When CdInGaTe4 (cadmium indium gallium telluride) (No. 82) is calculated with hybrid DFT (HSE06), the computed E_gap is 1.83 eV.

When Ta3PoI5 (No. 2) is calculated with hybrid DFT (HSE06), the computed E_gap is 1.05 eV.

When K2Ba2W3O12 (potassium barium tungsten oxide) (No. 1) is calculated with DFT (r2SCAN), the computed E_gap is 5.10 eV.

We ran DFT (r2SCAN) on LaIrSiP (No. 129) and found that its computed E_gap is 0.00 eV.

When Fr5Pb2F9 (R32) is calculated with hybrid DFT (HSE06), the computed E_gap is 4.42 eV.

When BePO2F3 (No. 24) is calculated with DFT (r2SCAN), the computed E_gap is 7.36 eV.

When Tb5Pt2Bi (I4/mcm) is calculated with DFT (PBE) (remark: 4f levels left out), the computed E_gap is 0.00 eV.

We ran DFT (PBE) on the Ba-Rh-Sn compound BaRhSn (No. 129) and found that its computed E_gap is 0.00 eV.

We ran DFT (r2SCAN) on Zr2Be3Si (zirconium beryllium silicide) (No. 187) and found that its computed E_gap is 0.00 eV.

When PbNb(BF4)F6 (P1) is calculated with hybrid DFT (HSE06), the computed E_gap is 6.28 eV.

When Ag4VO4Cl (P4/nmm) is calculated with hybrid DFT (HSE06), the computed E_gap is 1.63 eV.

We ran hybrid DFT (HSE06) on CaZrSe2 (calcium zirconium selenide) (No. 194) and found that its computed E_gap is 0.35 eV.

When Hf3Ge2O10 (No. 2) is calculated with DFT (PBE), the computed E_gap is 3.09 eV.

We ran DFT (r2SCAN) on TaB2C (No. 51) and found that its computed E_gap is 0.00 eV.

When KSc2InSe4 (potassium scandium indium selenide) (No. 12) is calculated with hybrid DFT (HSE06), the computed E_gap is 1.58 eV.

When Be2Al2O5 (beryllium aluminum oxide) (No. 20) is calculated with hybrid DFT (HSE06), the computed E_gap is 8.01 eV.

When trigonal Cr2S3 is calculated with r²SCAN+rVV10, the computed E_gap is 0.73 eV. Measurements on Cr2S3 (phase not stated) find a band gap of 0.9 eV.

We ran rev-vdW-DF2 on Rb4IBr3 (Pm-3m) and found that its computed E_gap is 3.93 eV.

When SrAcCuH6 (strontium actinium copper hydride) (No. 5) is calculated with r²SCANh, the computed E_gap is 1.40 eV.

When Cu4WS5 (F-43m) is calculated with r²SCANh, the computed E_gap is 1.33 eV.

When LiInTiO4 (Imma) is calculated with hybrid DFT (HSE06), the computed E_gap is 4.23 eV.

We ran hybrid DFT (HSE06) on Cs3LuCl6 (cesium lutetium chloride) (No. 225) and found that its computed E_gap is 6.13 eV.

When Li3BO3 (No. 62) is calculated with r²SCAN+rVV10, the computed E_gap is 5.23 eV.

When Li4MgAs2 (lithium magnesium arsenide) (No. 166) is calculated with hybrid DFT (HSE06), the computed E_gap is 1.03 eV.